| Compound | Space group | Case | Functional | Result | measured |
|---|---|---|---|---|---|
| KTiNi5As2 | P4/mmm | - | r2SCAN | theoretical density 6.19 g/cm³; E_coh per atom 4.31 eV/atom; N(EF) 0.299 per eV per atom | - |
| orthorhombic RaS·8H2O | Amm2, #38 | - | r2SCAN+rVV10 | theoretical density 3.10 g/cm³; E_hull (compound itself excluded from the hull) 28 meV/atom; E_coh per atom 3.64 eV/atom | - |
| spinel Cr2MgO4 | - | - | PBE | theoretical density 4.33 g/cm³; E_hull (compound itself excluded from the hull) -43 meV/atom; E_coh per atom 5.40 eV/atom | density = 4.415 g/cm³ (cubic spinel, specific gravity) |
| hexagonal Ir3CaB2 | P6/mmm, #191 | - | r2SCAN | theoretical density 13.32 g/cm³; E_coh per atom 6.63 eV/atom; N(EF) 0.164 per eV per atom | - |
| Eu2HIF2 | P-3m1 | - | r2SCAN | theoretical density 6.52 g/cm³; E_hull (compound itself excluded from the hull) 45 meV/atom; E_coh per atom 4.29 eV/atom | - |
| monoclinic CrCl2 | C2/m, #12 | - | r2SCAN+U+rVV10 | theoretical density 2.99 g/cm³ | CrCl2 (Pnnm): density = 2878 kg/m³, or 2.878 g/cm³ (298 K) |
| orthorhombic Al5W2Ta8 | Cmmm, #65 | - | PBE | theoretical density 12.84 g/cm³; E_hull (compound itself excluded from the hull) 16 meV/atom; E_coh per atom 6.82 eV/atom; N(EF) 0.45 per eV per atom | - |
| orthorhombic Au2NaKO4 | Amm2, #38 | - | r2SCAN+rVV10 | theoretical density 7.49 g/cm³; E_hull (compound itself excluded from the hull) 29 meV/atom; E_coh per atom 3.54 eV/atom | - |
| rhombohedral BN | R3m, #160 | - | vdW-DF-cx | theoretical density 3.47 g/cm³; E_hull (compound itself excluded from the hull) 14 meV/atom | BN (phase not stated): density = 2.25 g/cm³ (ceramic, 0 to 5% porosity) |
| hexagonal FeNbAs | P-62m, #189 | no spin | PBE | theoretical density 8.75 g/cm³; E_coh per atom 5.36 eV/atom; N(EF) 1.48 per eV per atom | - |
| orthorhombic CuFe2C3N3 | Cmc21, #36 | - | r2SCAN | theoretical density 4.09 g/cm³; E_coh per atom 5.18 eV/atom; N(EF) 0.199 per eV per atom | - |
| rhombohedral AgTaB2O6 | R-3, #148 | - | r2SCAN | theoretical density 6.00 g/cm³; E_hull (compound itself excluded from the hull) 40 meV/atom; E_coh per atom 6.42 eV/atom | - |
| cubic ZnLiP | F-43m, #216 | - | r2SCAN | theoretical density 3.69 g/cm³; E_hull (compound itself excluded from the hull) -132 meV/atom; E_coh per atom 2.80 eV/atom | - |
| monoclinic H2N2O6Cl2 | P21/c, #14 | - | r2SCAN+D4 | theoretical density 1.95 g/cm³ | - |
| AlB2-type NbB2 | - | no spin | r2SCAN | theoretical density 6.87 g/cm³; E_coh per atom 7.03 eV/atom; N(EF) 0.33 per eV per atom | NbB2 (P6/mmm): cohesive energy = 480.3 kcal/mol (derived from formation enthalpy at 298 K); NbB2 (hexagonal, P6/mmm): density = 6.97 g/cm³ |
| tetragonal MoMn2Na2N4 | I-42m, #121 | - | r2SCAN | theoretical density 3.55 g/cm³; E_hull (compound itself excluded from the hull) 162 meV/atom; E_coh per atom 4.12 eV/atom | - |
| orthorhombic AgLiB2S4 | F222, #22 | - | r2SCAN | theoretical density 2.40 g/cm³; E_hull (compound itself excluded from the hull) 91 meV/atom; E_coh per atom 4.13 eV/atom | - |
| tetragonal Mg4CsSb3 | P4/mmm, #123 | no spin | PBE | theoretical density 3.76 g/cm³; E_coh per atom 2.36 eV/atom | - |
| CuBO2 delafossite | - | - | r2SCAN+rVV10 | theoretical density 5.92 g/cm³; E_hull (compound itself excluded from the hull) 684 meV/atom; E_coh per atom 5.21 eV/atom | - |
| La2Cu6Zn11 | R-3m | - | r2SCAN | theoretical density 7.81 g/cm³; E_coh per atom 2.72 eV/atom; N(EF) 0.36 per eV per atom | - |
| tetragonal Cd2SrGe2 | I4/mmm, #139 | - | r2SCAN | theoretical density 6.35 g/cm³; E_coh per atom 2.70 eV/atom; N(EF) 0.40 per eV per atom | density = 6.28 g/cm³ (ThCr2Si2 type, X-ray density, X-ray diffraction) |
| PtCr2O8 | C2/m | - | r2SCAN+rVV10 | theoretical density 5.14 g/cm³; E_hull (compound itself excluded from the hull) 26 meV/atom; E_coh per atom 4.70 eV/atom | - |
| Rb2NiSb2 | Cmcm | - | r2SCAN | theoretical density 4.57 g/cm³; E_hull (compound itself excluded from the hull) 29 meV/atom; E_coh per atom 2.68 eV/atom | - |
| trigonal RuMnLiBr6 | P312, #149 | - | r2SCAN+U+rVV10 | theoretical density 4.65 g/cm³ | - |